DFT results

DFT-PBEsol predicts that the Ni2SnSb(010) surface in Pbcm, no. 57 (film thickness 10.2 Å) has an electronic DOS in a window of about ±0.2 eV centered on the Fermi energy of 0.591 states/eV per atom.